First-principles data

MnGa4 [Im-3m], neutral gallium vacancy, Mn-rich limit, 30-atom supercell by MACE-MPA-0 (machine-learned potential) -> formation energy 1.18 eV
Hf3GeO8 [P-43m] by optB88-vdW -> calculated maximum bandgap in the neighbourhood of the Fermi energy 4.263 eV, calculated electronic gap between occupied and empty levels 4.263 eV
MgZn3Si4N8 [P1] by optB88-vdW -> average electron effective mass 0.34 m_0
TlGa3Ge4Te4 [Cm] by PBEsol+D3 (remark: doubtful: it includes the strain energy of another functional's geometry) -> formation energy -0.16 eV atom⁻¹
Cd2Hg2SSe3 [Pm] by PBEsol -> a-axis lattice constant 6.991 Å, lattice parameter b 4.279 Å, unit-cell edge length c 7.421 Å, crystallographic density Dx 6.695 g/cm^3, nearest-neighbor distance averaged over all atoms 2.594 Å, β angle of the conventional unit cell 90.03 degrees
FeB-type hafnium monosilicide [Pnma], (100) face, 10.2 Å thick film by r²SCAN -> surface energy 2.62 J/m²
rock-salt CaSe [Fm-3m], neutral Li interstitial, 32-atom cell by PBEsol -> maximum displacement of a host atom from its unrelaxed position 0.247 Å
CoNiGeSi [Pmc2_1], (010) face, 17.7 Å thick film by r²SCAN -> electron work function 4.33 eV
Ga2CS [R3m], (11-20) face, 3.5 Å thick film by HSE06@PBE -> VBM depth below vacuum 5.97 eV
Si2CGe [R3m], neutral C-on-Ge antisite, 28-atom cell by LDA -> density of states within about 0.4 eV of the Fermi energy 0.149 states/eV per atom
BeGeAs2 [R3m], (11-20) face, 5.8 Å thick film by PBEsol -> calculated VBM–CBM gap 0.00 eV
RbInTe2 [I4/mcm], (101) face, 5.6 Å thick film by r²SCAN -> electron affinity 2.45 eV
O'3-NaNiO2 [C2/m], (100) surface, 10.0 Å film by LDA+U -> electron affinity 5.90 eV
NbAs2 (niobium diarsenide) [C2/m], (110) face, 9.3 Å thick film by PBE -> density of states within about 0.2 eV of the Fermi energy 0.441 states/eV per atom
InBeN [Cmce], (001) face, 7.5 Å thick film by PBEsol -> nearest-neighbor distance averaged over all atoms 1.828 Å, film thickness t from the outermost nuclear positions 6.986 Å, minimum atomic pair distance r_min 1.549 Å
W3Ti2SiC6 [P-62m] by MACE-MPA-0 (machine-learned potential) -> formation energy -0.06 eV atom⁻¹
Ge2BiSbTe5 [Cm] by PET-OMat-S (machine-learned potential) -> ΔH_mix relative to Ge2Sb2Te5 (Cm) and Ge2Bi2Te5 (Cm) 1.059 meV/atom
wurtzite SiGe, (10-10) face, H-terminated 13.5 Å slab by r²SCAN -> calculated direct band gap 0.928 eV
Cs2ZrI6 (cesium hexaiodozirconate) [Fm-3m], (111) face, 6.7 Å thick film by r²SCAN -> surface energy 0.06 J/m²
PdAu [P-6m2], (11-20) surface, 8.4 Å film by PBEsol -> electron work function 5.19 eV
CaCd3F8 [Pm-3m] by PBE -> maximum zone-centre vibrational frequency of the computational cell 377.6 1/cm, ΔH_mix relative to CaF2 (Fm-3m) and CdF2 (Fm-3m) 0.952 meV/atom
NaSbTe2 [R-3m], (11-20) surface, 6.5 Å film by PET-OMat-S+D3(BJ) (machine-learned potential) -> surface energy 0.63 J/m²
HfSSe [P3m1], neutral sulfur vacancy (site 2 of 3), supercell size: 36 atoms, reference: pure elements by PBE+D3(BJ) -> formation energy 4.31 eV
scheelite-type lead molybdenum oxide, (001) face, 6.0 Å thick film by B3LYP -> calculated VBM–CBM gap 4.66 eV